According to HSE06, a (100)-oriented surface of tetragonal HfTi<sub>2</sub>Ge<sub>2</sub> [P4/mbm, No. 127] (10.4 Å film) has a work function of 4.0 eV.

At the N12 level, a (001)-oriented surface of orthorhombic Pd<sub>4</sub>Ag [Immm, No. 71] (6.9 Å film) shows a work function of 4.7 eV.